[PBE0-D3(BJ)//ωB97X-D3(BJ)] gas-phase electron-impact dissociative ionization SnCl₂I + e⁻ → I⁺ + SnCl₂ + 2e⁻ (remark: not checked against measurements): thermochemical threshold energy at 0 K = 11.26 eV
[optB88-vdW//rev-vdW-DF2] the reaction Al(CH3)I* → Al(CH3)* + I* on Mo(111) (remark: the same calculation in rev-vdW-DF2 missed its lab check; no saddle, as the path falls straight to the products): energy of the proposed path's top above the adsorbed reactant = 0.03 eV
[LAK on r²SCAN geometries] low-density non-crystalline InGaZnO₄ (mass density 4.75 g/cm³), O atom (bonded to 2 In, 1 Ga and 1 Zn; 3.03 Å from the defect) at an O vacancy holding one H (charge -1; as H on metal; the missing O was bonded to 2 In and 1 Ga; nearest metals Ga at 1.9 Å, In at 2.0 Å, In at 2.2 Å, Zn at 3.3 Å and Zn at 3.4 Å) (remark: such values missed their lab check; a learned potential made the glass; the structure isn't a minimum in HSE06; metals trap two of the electrons, and in HSE06 such forms are almost never as stable as charge +1): quadrupole coupling C_Q of ¹⁷O = -1.76 MHz
[r²SCAN+rVV10] Cl-covered Si(001)-2×1, band of the symmetric Ge-H stretch of GeH3 bonded to Ge (one mode per cell) at the reacting site after the step GeH4(g) + Cl* → GeH3* + HCl(g) (at a surface Ge atom next to Si), 2.4 nm² cell (remark: the product may have lower forms): harmonic wavenumber = 2157 cm-1, anharmonic wavenumber (Morse estimate) = 2082 cm-1, harmonic wavenumber with D in place of H = 1529 cm-1
[PBEsol ΔSCF on r²SCAN+rVV10 geometries] clean (100) surface of TiN, F atom (bonded to Ti of the surface) of reacted HF (split into F (on Ti) and H (on Ti)), coverage 0.86 per nm² (remark: not checked against measurements; other products may be lower): core-level F 1s binding-energy shift (relative to F bonded to H in gaseous HF, after adding the adsorbate-free surface's work function) = -7.47 eV
[harmonic transition-state theory on r²SCAN+rVV10//rev-vdW-DF2] elementary step HCHO* → HCO* + H* at the Ni/Si-terminated (111) surface of NiSi (remark: the same calculation in rev-vdW-DF2 missed its lab check on barriers): log10 of the forward rate constant in s⁻¹ (200 °C) = 4.6, log10 of the forward rate constant in s⁻¹ (300 °C) = 6.1, log10 of the forward rate constant in s⁻¹ (400 °C) = 7.1, log10 of the backward rate constant in s⁻¹ (300 °C, per site at unit coverages) = 3.6, log10 of the reaction probability per collision from the gas (300 °C) = 0.0
[r²SCAN on PBEsol geometries] cubic tungsten (W) (Im3̄m, cubic), W vacancy at the 1/2⟨111⟩ edge dislocation line, Burgers vector 1/2⟨111⟩, line along ⟨112⟩, glide plane (110), one defect per 7.7 Å of line (remark: this method missed its lab check): binding energy to the dislocation (positive if they attract) = 2.53 eV
[RPBE] Ta in hcp Ru at the symmetric tilt grain boundary with boundary plane (101̄3) and rotation axis [12̄10], one solute atom per 0.67 nm² (remark: the same calculation in r2SCAN missed its lab check): segregation energy from a substitutional site in bulk Ru (negative if bound) (most stable site) = -0.54 eV
[HSE06] zincblende Si₀.₅Ge₀.₅, V_Si-V_Ge pair, an ordered alloy, charge +1, spin 1/2, about Cs symmetry, nucleus: Si with 4 Ge at 2.40 Å, 11.74 Å from the atom with the most spin (remark: rough, as it's sensitive to the k-mesh; the isotropic part lacks core polarization): principal ²⁹Si hyperfine value (smallest in size) = -8.72 MHz, principal ²⁹Si hyperfine value (middle in size) = -9.36 MHz, principal ²⁹Si hyperfine value (largest in size) = -11.4 MHz
[ωB97M-V//ωB97X-D3(BJ)] gas-phase dissociation ZnH(vinyl)⁻ → ZnH + C2H3⁻ (remark: not checked against measurements; more diffuse functions might bind the anion more; the ion is at best metastable): dissociation energy at 0 K = 2.36 eV
[HSE06 on r²SCAN+rVV10 geometries] Y-doped polar orthorhombic ZrO₂ (Pca2₁) with Y on 6.25% of cation sites and charge-compensating vacancies on 1.56% of O sites, (111) film at -3% biaxial strain, one quasi-random Zr30Y2O63 cell, uniform polarization reversal through the tetragonal structure: calculated band gap (at the transition state) = 5.13 eV
[r²SCAN+rVV10] perovskite SrTiO3 with 1 La for Sr and 1 Na for Sr in 4 formula units, lowest arrangement found, stress-free, space group P1, pseudocubic axes a ≤ b ≤ c (remark: this method missed its lab check; functionals disagree on how polar it is; the soft mode is very sensitive to the pseudopotentials; the cell is polar, so this may be a frozen ferroelectric's response; its symmetry isn't settled; omits the quantum motion that keeps real SrTiO3 non-polar): soft-mode frequency along a = 24 cm-1, soft-mode frequency along b = 24 cm-1, soft-mode frequency along c = 105 cm-1, soft-mode share of the ionic permittivity along a = 0.20, soft-mode share of the ionic permittivity along b = 0.91, soft-mode share of the ionic permittivity along c = 0.11
[CCSD(T)//ωB97X-D3(BJ)] gas-phase dissociative electron attachment e⁻ + LaEtCl2 → LaEtCl⁻ (rearranged) + Cl (remark: not checked against measurements): thermochemical threshold energy at 0 K = 4.21 eV
[r²SCAN + spin-orbit coupling] Sr3Ag2 (R-3), r2SCAN structure: mean Fermi velocity = 3.86 ×10⁵ m/s
[B2GP-PLYP-D3(BJ)//ωB97X-D3(BJ)] gaseous PH(OH), name: hydrido(hydroxo)phosphorus (remark: not checked against measurements): vertical ionization energy = 8.45 eV, adiabatic ionization energy = 8.31 eV, vertical electron affinity = 0.29 eV, adiabatic electron affinity = 0.62 eV, anion vertical detachment energy = 0.91 eV
[r²SCAN+rVV10] hydroxylated anatase TiO₂ (001) surface, terminal OH density 4.7 nm⁻², following replacement of 3.1 OH nm⁻² by Cl, 1.28 nm² cell (remark: from a provisional projection): mean Cl-Ti ICOHP (added Cl bonded to 1 Ti) = -4.41 eV, mean Cl-Ti bond order ICOBI (added Cl bonded to 1 Ti) = 0.90
[r²SCAN+rVV10] shorted thin-film capacitor of wurtzite-structured Al₀.₆₇Sc₀.₃₃N(0001) with Ti-terminated TiN(111) as top and bottom electrodes, 8 cation planes thick, ordered alloy with zigzag chains of the rarer cation, rock-salt TiN strained to fit the film, single domain, with 1/3 N added for each outermost cation at its top interface, polarized away from the top interface, planes counted from the interface that the polarization points away from (remark: not checked against measurements; the electrode is strained by up to 5.6%; an interface reacted): mean cation Bader charge in cation plane 1 = 2.14 e, mean cation Bader charge in cation plane 2 = 2.21 e, mean cation Bader charge in cation plane 3 = 2.23 e, mean cation Bader charge in cation plane 4 = 2.23 e, mean cation Bader charge in cation plane 5 = 2.22 e, mean cation Bader charge in cation plane 6 = 2.22 e
[PBEsol on rescaled r²SCAN geometries] hexagonal tantalum nitride (TaN) (P6̄m2, hexagonal), free-standing wire, 0.73 nm across and running along [101̄0],, 20 atoms per repeat, as Ta10N10: density of states at the Fermi level (broadened, with the Fermi level inside its gap) = 0.221 states/(eV atom)
[HSE06-D3(BJ)//r²SCAN+rVV10] (101) surface of α-cristobalite SiO₂ with a single-silanol density of 4.9 nm⁻², etch step (*O)2SnF2 + HF(g) → (*O)SnF3···*OH (HF adding across the Sn-O back bond; once the site has reacted with 1 HF; Sn in place of the reacting Si atom; the site also has a dative bond to *OH), 1.63 nm² cell (remark: not checked against measurements): adsorption energy before reaction (negative if bound) = -0.52 eV, reaction energy (from the separated reactants to the product) = -0.61 eV, reaction energy (from the separated reactants to the product, at the best site found) = -0.71 eV
[HSE06-D3(BJ)//r²SCAN+rVV10] MgCl2(10-14), ligand transfer Cl* + Hacac → acac* + HCl, which hands acac to a top Mg atom (originally bonded to 5 Cl), 1.56 nm² cell (remark: not checked against measurements): adsorption energy before reaction (negative if bound) = -1.24 eV, reaction energy (from the separated reactants to the separated products) = -0.08 eV, reaction energy (from the separated reactants to the adsorbed products, before desorption) = 0.25 eV
[LDA] cubic zinc-blende GaN with 4.17% of the cations substituted by Lu, stress-free, one quasi-random Ga46Lu2N48 cell (remark: not checked against measurements): lattice constant a = 4.481 Å
[vdW-DF2] H2O adsorbed on bare Ti(0001), coverage 0.84 per nm², reacted: split into O (on Ti) and 2 × H (on Ti), 2 O-H bonds opened (remark: the same calculation in r2SCAN+rVV10 missed its lab check; other products may be lower): reactive adsorption energy from the gas (negative if exothermic) = -5.72 eV
[r²SCAN+rVV10] low-k organosilicate glass (SiCOH) with a 2:3 CH3:Si ratio (Si₂₇C₁₈O₄₅H₅₄ supercell), one H2O molecule, at one cell's lowest site, centred 2.92 Å from the nearest atom of the undisturbed glass, closest contact H to O 2.07 Å (remark: not checked against measurements; the glass is a bond-switching model): solution energy (from the free gas, negative if bound) = -0.47 eV, zero-point correction to the solution energy = 0.08 eV
[rev-vdW-DF2//r²SCAN+rVV10] YF₃ (010), ligand transfer F* + SiHCl(CH3)2 → Cl* + SiHF(CH3)2, which hands Cl to a top Y atom (originally bonded to 8 F), 1.66 nm² cell (remark: r2SCAN+rVV10 missed its lab check on barriers): activation barrier (from the adsorbed state) = 0.77 eV, transition-state energy (relative to the separated reactants) = 0.28 eV, reverse barrier (from the adsorbed products) = 1.08 eV, overall barrier (largest rise from any state to a later one, desorption included) = 0.77 eV